DFT results

formula & space group & theory & result \\
\hline
AuTlCl$_{3}$ & C2/m & r2SCAN+rVV10 shifted to the HSE06 gap & calculated absorption onset relative to the band gap 0.41 eV; direct absorption onset at α = 10 μm⁻¹ 2.25 eV; direct absorption coefficient at 589 nm 0.55 per μm; ideal PCE at 0.5 μm absorber thickness (direct transitions only) 15.9 % \\
Sr$_{7}$Ge$_{6}$ & Pnma & DFT-r2SCAN & incompressibility K 36.4 GPa \\
IrRh$_{2}$Mo & Ama2 & DFT-r2SCAN & interband contribution to ε$_{2}$ at 0.5 eV 78; interband contribution to ε$_{2}$ at 0.75 eV 63; interband contribution to ε$_{2}$ at 1 eV 48; interband contribution to ε$_{2}$ at 1.25 eV 42; interband contribution to ε$_{2}$ at 1.5 eV 49; interband contribution to ε$_{2}$ at 2 eV 52 \\
Zr6MoTe2 & P-62m & DFT-r2SCAN & Mo-site V$_{zz}$ 5.05 ×10²¹ V/m²; Mo-site field-gradient asymmetry parameter 0.00; absolute value of the nuclear quadrupole coupling constant of molybdenum 2.69 MHz; highest Mo NQR frequency 0.806 MHz; Te-site V$_{zz}$ -7.57 ×10²¹ V/m²; Te-site field-gradient asymmetry parameter 0.00 \\